cubic nickel disilicide (Fm-3m, cubic), uniaxial strain ∥ [001]: +1.5% / GFN1-xTB (tight binding) / lowest optical phonon frequency at Γ (imaginary shown as negative) 164.1 cm-1
tetragonal Cd5S2Se2Te (I-4m2, tetragonal), at 2 GPa / revTPSS / computed bandgap 0.74 eV
hexagonal potassium phosphide (P6_3/mmc, hexagonal) / HSE06 hybrid DFT / computed minimum direct band gap 1.037 eV
tetragonal Ca-Fe-Pb compound Ca7Fe4Pb13 (P4/m, tetragonal) / DFT (PBE) / volume per atom 27.9 Å³/atom